DFT results

Crystal	System	Method	Remark	Result
reaction Ru(EtCp)(dmpd)* → Ru(cyclo[C(CHCH3)CHCHCHCH])(dmpd)* + H* on Ru(0001)	dmpd: 2,4-dimethylpentadienyl	optB88-vdW//rev-vdW-DF2	the same calculation in rev-vdW-DF2 missed its lab check; an adsorbed state has a lower form, perhaps behind a barrier	energy barrier for the surface reaction from the adsorbed initial state 0.43 eV
reaction MoO2(acac)2* → MoO(acac)2* + O* on Mo(110) precovered with 9.1 H per nm²	1.75 nm² cell, acac: acetylacetonate	rev-vdW-DF2	this method missed its lab check on clean surfaces' barriers; the barrier may be too high, as the path starts above the reactants' lowest state; only an estimate, as no saddle converged	energy barrier for the surface reaction from the adsorbed initial state 0.65 eV; transition-state energy relative to the gas-phase reactant -4.95 eV